Calculated properties

1. hexagonal ZnTe in #181, Zr incorporated on the Zn sublattice (Zr_Zn), 1 in every 12 substituted: r2SCAN meta-GGA (remark: doubtful: the moment doesn't fit the electron count, so bands are partly filled on this k-mesh) net magnetic moment of the simulation cell (spin only) 1.679 Bohr magnetons, largest local spin magnetic moment μ_spin 1.024 Bohr magnetons
2. chalcopyrite InAgS2 in #122, Nb incorporated on the In sublattice (Nb_In), 1 in every 10 substituted: DFT (PBEsol) net magnetic moment of the simulation cell (spin only) 1.919 Bohr magnetons, largest local spin magnetic moment μ_spin 0.899 Bohr magnetons